{"compound": "Li4H3O3Br", "space_group": "P21/m", "method": "DFT-PBE", "average distance from Br to its 7 nearest neighbors [angstrom]": 2.674}